Simulation summary

compound; space group; functional; result
Li5SiP3; Cc; r2SCAN meta-GGA; "electron mass (at 4° from the normal to the ab plane) 0.97 m_e; electron mass (along b) 1.3 m_e; electron mass (at 4° from a) 3.0 m_e"
SrCu₂Zn; R3m; r2SCAN meta-GGA; "interband ε2 (3 eV) 4.2; interband ε2 (5 eV) 3.4"
BaY₂Rh₉; R3̄m; r2SCAN meta-GGA; "mean Bader basin volume (Ba) 21.0 Å³; mean Bader basin volume (Y) 14.7 Å³; mean Bader basin volume (Rh) 18.0 Å³"
Cs₃Ag₂BaBr₉; P3̄m1; r2SCAN+rVV10; resistivity times mean free path along worst axis 147 ×10⁻¹⁶ Ω m²